{"formula": "SrIn8", "sg": "I4/mmm, no. 139", "xc": "LDA", "computed VBM–CBM gap [eV]": 0.00}
{"formula": "Pd5Sn", "sg": "C2/m, no. 12", "case": "(010) slab, film 8.0 angstroms in thickness", "xc": "HSE12", "computed VBM–CBM gap [eV]": 0.00}
{"formula": "Ga4Se3S", "sg": "Pmc21, no. 26", "xc": "HISS+SOC", "computed VBM–CBM gap [eV]": 2.35}
{"formula": "Mn", "sg": "Cmcm, no. 63", "case": "(001) slab, film 13.1 angstroms in thickness", "observed": "bulk Mn (phase not stated): band gap = 0 eV (a metal, no gap)", "xc": "HSE06", "remark": "doubtful", "computed VBM–CBM gap [eV]": 0.00}
{"formula": "Mn3Ga2Al", "sg": "Cmmm", "case": "(100) surface, 5.7 Å film", "xc": "HISS", "computed VBM–CBM gap [eV]": 0.00}
{"formula": "La2Rh2Au", "sg": "P4/mbm, no. 127", "case": "(100) slab, film 11.1 angstroms in thickness", "xc": "HSEsol+SOC", "computed VBM–CBM gap [eV]": 0.00}
{"formula": "Ti5Te", "sg": "Cmmm, no. 65", "case": "(100) slab, film 6.0 angstroms in thickness", "xc": "HSE03", "computed VBM–CBM gap [eV]": 0.00}
{"formula": "ZnNbF6", "sg": "P312", "case": "(11-20) surface, 12.5 Å film", "xc": "HSE06", "computed VBM–CBM gap [eV]": 0.00}
{"formula": "Cd4HgSeTe4", "sg": "P1, no. 1", "xc": "HSE06", "computed VBM–CBM gap [eV]": 1.07}
{"formula": "NaAlI4", "sg": "I-4, no. 82", "xc": "LDA", "computed VBM–CBM gap [eV]": 3.54}
{"formula": "Zr2S", "sg": "Cmcm, no. 63", "xc": "r2SCAN", "computed VBM–CBM gap [eV]": 0.00}
{"formula": "HfO2", "case": "(100) thin film, around 7 Å in thickness", "xc": "PBEsol", "computed VBM–CBM gap [eV]": 3.73}